DFT results

| Formula | Symmetry | Functional | Calculated band-gap energy [eV] | expt. |
|---|---|---|---|---|
| potassium bismuthate | No. 63 | HSE06 | 2.73 | KBiO3 (phase not stated): band gap = 2.04 eV |
| CaYGaSe4 | Pnma | HSE06 | 2.74 | - |
| cubic Rb3Sb | Fm-3m | DD-RSH-CAM with spin-orbit coupling | 1.47 | band gap = 1.0 eV (β) |
| VZnO₃ | No. 2 | HSE06 | 2.49 | - |
| Sr3PtHf2O9 | P21/c | HSE06 | 4.27 | - |
| Na₈SiO₆ | No. 185 | HSE06 | 3.47 | - |
| Sr4SiTeSe | Pnma | r2SCAN+rVV10 | 0.59 | - |
| Bi₂S₄O₁₁ | No. 9 | HSE06 | 4.80 | - |
| Hf₃TeO₈ | No. 14 | HSE06 | 4.14 | - |
| La2Te2S | Cmc21 | r2SCAN+rVV10 | 1.53 | - |
| ruthenium(IV) oxide | No. 87 | HSE06 | 1.02 | RuO2 (rutile, P42/mnm): band gap = 0 eV (metallic, no gap) |
| ThBe₂Ba₂O₆ | No. 12 | r2SCAN | 4.39 | - |